| Compound | Space group | System | Functional | Remark | ΔEf [eV/atom] |
|---|---|---|---|---|---|
| monoclinic LuLaK₂Te₄ | #12 | - | MACE-MPA-0+D3(BJ) (machine-learned potential) | - | -1.41 |
| ZnWO3 | R-3c | - | DFT-PBE | - | -1.53 |
| trigonal Cd₂CaPSb | #156 | - | DFT (LDA) | doubtful: it includes the strain energy of another functional's geometry | -0.50 |
| delta-Pd₂Al₃ | - | - | SevenNet-l3i5 (machine-learned potential) | - | -0.78 |
| tetragonal In₅P₃Bi₂ | #119 | - | optB88-vdW | doubtful: it includes the strain energy of another functional's geometry | -0.04 |
| SnGeTe2 | C2/m | C2/m order | SCAN | doubtful: it includes the strain energy of another functional's geometry | -0.10 |
| orthorhombic Ga₅P₃As₂ | #44 | - | DFT-PBEsol | - | -0.37 |
| trigonal ReNbSSe₃ | #156 | - | PBE+D3(BJ) | - | -0.55 |
| Mn3PtNi8 | C2/m | - | MACE-MPA-0 (machine-learned potential) | - | -0.16 |
| SnSi2O6 | C222 | - | MACE-MPA-0 (machine-learned potential) | - | -2.45 |
| trigonal AgInB₂C₂ | #164 | - | vdW-DF-cx | doubtful: it includes the strain energy of another functional's geometry | 0.34 |
| tetragonal Bi₄Au₂YSm | #99 | - | MACE-MPA-0 (machine-learned potential) | - | -0.55 |
| orthorhombic HgCd₄S₅ | #44 | - | DFT-PBEsol | - | -0.55 |
| orthorhombic HfTiSi₂ | #47 | - | TPSS | doubtful: it includes the strain energy of another functional's geometry | -0.53 |
| AgPd2AuGe2 | P3m1 | - | MACE-MPA-0 (machine-learned potential) | - | -0.15 |
| Sr7CaZr8O24 | Pm-3m | - | DFT-PBEsol | doubtful: it includes the strain energy of another functional's geometry | -3.32 |